Simulation summary

| compound | space group | method | result |
|---|---|---|---|
| Cs2LiGaBi2 | No. 72 | r2SCAN+rVV10 | distance to the convex hull 0.0 meV/atom; cohesion energy 2.41 eV atom⁻¹; density 5.81 g/cm³; formation energy with SOC -0.516 eV atom⁻¹ |
| Ba2Pd6AuBi | R-3 | r2SCAN meta-GGA | Pd quadrupolar coupling magnitude 162 MHz; Pd NQR frequency ν_NQR (highest line) 48.0 MHz; Bi-site V_zz -23.7 ×10²¹ V/m²; asymmetry parameter η of the Bi EFG tensor 0.00; Bi quadrupolar coupling magnitude 241 MHz; Bi NQR frequency ν_NQR (highest line) 40.2 MHz |
| C14H12N2S4 | No. 14 | r2SCAN+rVV10 shifted to the HSE06 gap | E_onset (direct absorption, α = 1/μm) 4.14 eV; calculated absorption edge offset above E_g 0.00 eV; E_onset (direct absorption, α = 10/μm) 4.18 eV; direct-transition absorption coefficient α(589 nm) 0.00 per μm; ideal solar cell efficiency for a 0.5 μm thick absorber with direct absorption only 0.0 % |
| Li2RhIn | F-43m | r2SCAN meta-GGA | bulk modulus K 78 GPa |
| La2NiCoO6 | No. 14 | r2SCAN+U | mean Bader atomic volume of lanthanum 17.0 Å³; mean Bader atomic volume of nickel 7.8 Å³; mean Bader atomic volume of cobalt 6.7 Å³; mean Bader atomic volume of oxygen 11.0 Å³ |
| Na2YbWO4(PO4) | No. 73 | r2SCAN meta-GGA | Yb spin moment magnitude (with SOC) 0.88 Bohr magnetons; net spin moment with SOC 0.92 μB per formula unit |
| MnV4S8 | No. 216 | r2SCAN shifted to the HSE06 gap | direct-transition absorption coefficient α(589 nm) 36 per μm; ideal solar cell efficiency for a 0.5 μm thick absorber with direct absorption only 30.0 % |
| V2Mo2Al3 | No. 166 | r2SCAN meta-GGA | mean Bader atomic volume of vanadium 11.8 Å³; mean Bader atomic volume of molybdenum 21.4 Å³; mean Bader atomic volume of aluminum 11.6 Å³ |
| ZrVAt6 | No. 162 | r2SCAN+rVV10 | distance to the convex hull 0.0 meV/atom; density 7.26 g/cm³; formation energy with SOC -0.594 eV atom⁻¹ |
| Ti2PdZn2 | No. 65 | r2SCAN meta-GGA | Zn–Zn nearest-neighbor distance 2.44 angstrom; shortest Pd–Zn distance 2.59 angstrom; Ti–Ti nearest-neighbor distance 2.70 angstrom |
| Ti3TaC | No. 12 | r2SCAN meta-GGA | mean imaginary dielectric constant ε₂ due to interband transitions at wavelengths of 800 to 2500 nm 39 |
| La2Rh4Sn3Sb | No. 115 | r2SCAN meta-GGA | formation energy per atom -0.8 eV atom⁻¹ |